Computed values

NiTaNb₂W₄ (C2/m) by PET-OMat-S (machine-learned potential) -> bulk modulus B_0 232 GPa